Computed values

La2SrO4 (Cmcm), mobile holes (h⁺) by HSE06 with spin–orbit coupling → maximum power factor divided by relaxation time at room temperature 28 ×10¹⁰ W/(m K² s), maximum power factor divided by relaxation time at 600 K 44 ×10¹⁰ W/(m K² s), maximum power factor divided by relaxation time at 900 K 48 ×10¹⁰ W/(m K² s)
Lu4Ba3O9 (R3), electrons as charge carriers by HSE06 with spin–orbit coupling → maximum power factor divided by relaxation time at room temperature 5.0 ×10¹⁰ W/(m K² s), maximum power factor divided by relaxation time at 600 K 8.9 ×10¹⁰ W/(m K² s), maximum power factor divided by relaxation time at 900 K 13 ×10¹⁰ W/(m K² s)
AlCuSeS (I2_12_12_1), electrons as charge carriers by r²SCAN with spin–orbit coupling → maximum PF/τ at room temperature with a Seebeck coefficient of at least 100 μV/K in magnitude 1.9 ×10¹⁰ W/(m K² s), maximum PF/τ at 600 K with a Seebeck coefficient of at least 100 μV/K in magnitude 9.6 ×10¹⁰ W/(m K² s), maximum PF/τ at 900 K with a Seebeck coefficient of at least 100 μV/K in magnitude 25 ×10¹⁰ W/(m K² s)
ordered Hf0.5Ti0.5S2 (C2/m), mobile holes (h⁺) by HSE06 with spin–orbit coupling → maximum power factor divided by relaxation time at room temperature 15 ×10¹⁰ W/(m K² s), maximum power factor divided by relaxation time at 600 K 39 ×10¹⁰ W/(m K² s), maximum power factor divided by relaxation time at 900 K 69 ×10¹⁰ W/(m K² s)
Ca2Bi (I4/mmm), holes by r²SCAN with spin–orbit coupling (remark: The undoped crystal's own electrons and holes change the coefficient by 10 μV/K or more up to 10¹⁹ per cm³ at 300 K, up to 10²⁰ at 600 K and up to 10²¹ at 900 K, and the second set's often at heavier doping and lower temperature too. Those values, of which some even have their sign reversed, hang on the gap, and on giving electrons and holes the same relaxation time. r2SCAN usually makes a gap too narrow. HSE06 gives these bands a gap of 0.44 eV) → maximum power factor divided by relaxation time at room temperature 12 ×10¹⁰ W/(m K² s), maximum power factor divided by relaxation time at 600 K 13 ×10¹⁰ W/(m K² s), maximum power factor divided by relaxation time at 900 K 7.6 ×10¹⁰ W/(m K² s)
InCuS2 (Pna2_1), electrons as charge carriers by HSE06 with spin–orbit coupling → maximum power factor divided by relaxation time at room temperature 1.5 ×10¹⁰ W/(m K² s), maximum power factor divided by relaxation time at 600 K 4.2 ×10¹⁰ W/(m K² s), maximum power factor divided by relaxation time at 900 K 7.4 ×10¹⁰ W/(m K² s)
HgMg2S3 (Fdd2), mobile holes (h⁺) by HSE06 with spin–orbit coupling → maximum power factor divided by relaxation time at room temperature 11 ×10¹⁰ W/(m K² s), maximum power factor divided by relaxation time at 600 K 24 ×10¹⁰ W/(m K² s), maximum power factor divided by relaxation time at 900 K 30 ×10¹⁰ W/(m K² s)
Cu2O (Imma), electrons as charge carriers by HSE06 with spin–orbit coupling → maximum power factor divided by relaxation time at room temperature 2.1 ×10¹⁰ W/(m K² s), maximum power factor divided by relaxation time at 600 K 5.7 ×10¹⁰ W/(m K² s), maximum power factor divided by relaxation time at 900 K 12 ×10¹⁰ W/(m K² s)
AlCuGeS4 (I-4), mobile holes (h⁺) by HSE06 with spin–orbit coupling → maximum power factor divided by relaxation time at room temperature 32 ×10¹⁰ W/(m K² s), maximum power factor divided by relaxation time at 600 K 54 ×10¹⁰ W/(m K² s), maximum power factor divided by relaxation time at 900 K 58 ×10¹⁰ W/(m K² s)
Ga2AlSb3 (I-4m2), holes by HSE06 with spin–orbit coupling → maximum PF/τ at 600 K with a Seebeck coefficient of at least 100 μV/K in magnitude 14 ×10¹⁰ W/(m K² s), maximum PF/τ at 900 K with a Seebeck coefficient of at least 100 μV/K in magnitude 31 ×10¹⁰ W/(m K² s)
Bi2Ba5OTe (P4/mmm), mobile holes (h⁺) by HSE06 with spin–orbit coupling → maximum power factor divided by relaxation time at room temperature 3.4 ×10¹⁰ W/(m K² s), maximum power factor divided by relaxation time at 600 K 6.6 ×10¹⁰ W/(m K² s), maximum power factor divided by relaxation time at 900 K 9.4 ×10¹⁰ W/(m K² s)
SrZnC2O6 (R-3), mobile holes (h⁺) by HSE06 with spin–orbit coupling → maximum power factor divided by relaxation time at room temperature 21 ×10¹⁰ W/(m K² s), maximum power factor divided by relaxation time at 600 K 29 ×10¹⁰ W/(m K² s), maximum power factor divided by relaxation time at 900 K 33 ×10¹⁰ W/(m K² s)
LiSiBO4 (I-4), electrons as charge carriers by r²SCAN with spin–orbit coupling → maximum power factor divided by relaxation time at room temperature 3.1 ×10¹⁰ W/(m K² s), maximum power factor divided by relaxation time at 600 K 8.7 ×10¹⁰ W/(m K² s), maximum power factor divided by relaxation time at 900 K 16 ×10¹⁰ W/(m K² s)
Ca2Sb2O2Se3 (C2/m), mobile holes (h⁺) by r²SCAN with spin–orbit coupling (remark: The undoped crystal's own electrons and holes change the coefficient by 10 μV/K or more up to 10¹⁸ per cm³ at 600 K and up to 10¹⁹ at 900 K, and the second set's often at heavier doping and lower temperature too. Those values hang on the gap, and on giving electrons and holes the same relaxation time. r2SCAN usually makes a gap too narrow. HSE06 gives these bands a gap of 0.63 eV) → maximum PF/τ at room temperature with a Seebeck coefficient of at least 100 μV/K in magnitude 3.6 ×10¹⁰ W/(m K² s), maximum PF/τ at 600 K with a Seebeck coefficient of at least 100 μV/K in magnitude 14 ×10¹⁰ W/(m K² s), maximum PF/τ at 900 K with a Seebeck coefficient of at least 100 μV/K in magnitude 37 ×10¹⁰ W/(m K² s)
PdRb2I2Br4 (I4/mmm), electrons as charge carriers by HSE06 with spin–orbit coupling → maximum power factor divided by relaxation time at room temperature 12 ×10¹⁰ W/(m K² s), maximum power factor divided by relaxation time at 600 K 38 ×10¹⁰ W/(m K² s), maximum power factor divided by relaxation time at 900 K 64 ×10¹⁰ W/(m K² s)
Ba2SrB2O6 (C2/m), electrons as charge carriers by r²SCAN with spin–orbit coupling → maximum power factor divided by relaxation time at room temperature 3.6 ×10¹⁰ W/(m K² s), maximum power factor divided by relaxation time at 600 K 9.8 ×10¹⁰ W/(m K² s), maximum power factor divided by relaxation time at 900 K 17 ×10¹⁰ W/(m K² s)
Ge2ON2 (Cmc2_1), mobile holes (h⁺) by r²SCAN with spin–orbit coupling → maximum power factor divided by relaxation time at room temperature 13 ×10¹⁰ W/(m K² s), maximum power factor divided by relaxation time at 600 K 27 ×10¹⁰ W/(m K² s), maximum power factor divided by relaxation time at 900 K 34 ×10¹⁰ W/(m K² s)
AgYTe2 (P-42_1m), electrons as charge carriers by r²SCAN with spin–orbit coupling (remark: The undoped crystal's own electrons and holes change the coefficient by 10 μV/K or more up to 10¹⁸ per cm³ at 900 K, and the second set's often at heavier doping and lower temperature too. Those values hang on the gap, and on giving electrons and holes the same relaxation time. r2SCAN usually makes a gap too narrow. HSE06 gives these bands a gap of 1.38 eV) → maximum power factor divided by relaxation time at room temperature 12 ×10¹⁰ W/(m K² s), maximum power factor divided by relaxation time at 600 K 42 ×10¹⁰ W/(m K² s), maximum power factor divided by relaxation time at 900 K 73 ×10¹⁰ W/(m K² s)
AlCoMnTa (F-43m), electrons as charge carriers by r²SCAN with spin–orbit coupling (remark: The undoped crystal's own electrons and holes change the coefficient by 10 μV/K or more up to 10¹⁹ per cm³ at 600 K and up to 10²⁰ at 900 K, and the second set's often at heavier doping and lower temperature too. Those values, of which some even have their sign reversed, hang on the gap, and on giving electrons and holes the same relaxation time. HSE06 gives these bands a gap of 1.33 eV) → maximum power factor divided by relaxation time at room temperature 44 ×10¹⁰ W/(m K² s), maximum power factor divided by relaxation time at 600 K 93 ×10¹⁰ W/(m K² s), maximum power factor divided by relaxation time at 900 K 120 ×10¹⁰ W/(m K² s)
Cu2ZrP2 (P-3m1), electrons as charge carriers by HSE06 with spin–orbit coupling → maximum power factor divided by relaxation time at room temperature 0.42 ×10¹⁰ W/(m K² s), maximum power factor divided by relaxation time at 600 K 1.5 ×10¹⁰ W/(m K² s), maximum power factor divided by relaxation time at 900 K 3.1 ×10¹⁰ W/(m K² s)
Zr4YLa3O14 (R-3m), electrons as charge carriers by r²SCAN with spin–orbit coupling → maximum power factor divided by relaxation time at room temperature 3.5 ×10¹⁰ W/(m K² s), maximum power factor divided by relaxation time at 600 K 7.9 ×10¹⁰ W/(m K² s), maximum power factor divided by relaxation time at 900 K 10 ×10¹⁰ W/(m K² s)
ordered SnTe0.25S0.75 (Pm), electrons as charge carriers by r²SCAN with spin–orbit coupling (remark: The undoped crystal's own electrons and holes change the coefficient by 10 μV/K or more up to 10¹⁸ per cm³ at 600 K and up to 10¹⁹ at 900 K, and the second set's often at heavier doping and lower temperature too. Those values hang on the gap, and on giving electrons and holes the same relaxation time. r2SCAN usually makes a gap too narrow. HSE06 gives these bands a gap of 0.67 eV) → maximum PF/τ at room temperature with a Seebeck coefficient of at least 100 μV/K in magnitude 8.1 ×10¹⁰ W/(m K² s), maximum PF/τ at 600 K with a Seebeck coefficient of at least 100 μV/K in magnitude 40 ×10¹⁰ W/(m K² s)
PtGeSe4 (C2/m), electrons as charge carriers by HSE06 with spin–orbit coupling → maximum PF/τ at room temperature with a Seebeck coefficient of at least 100 μV/K in magnitude 16 ×10¹⁰ W/(m K² s)
Bi2Mg6AsN (Fm-3m), mobile holes (h⁺) by r²SCAN with spin–orbit coupling (remark: The undoped crystal's own electrons and holes change the coefficient by 10 μV/K or more up to 10¹⁸ per cm³ at 600 K and up to 10¹⁹ at 900 K, and the second set's often at heavier doping and lower temperature too. Those values, of which some even have their sign reversed, hang on the gap, and on giving electrons and holes the same relaxation time. r2SCAN usually makes a gap too narrow. HSE06 gives these bands a gap of 0.39 eV) → maximum PF/τ at room temperature with a Seebeck coefficient of at least 100 μV/K in magnitude 4.5 ×10¹⁰ W/(m K² s), maximum PF/τ at 600 K with a Seebeck coefficient of at least 100 μV/K in magnitude 23 ×10¹⁰ W/(m K² s)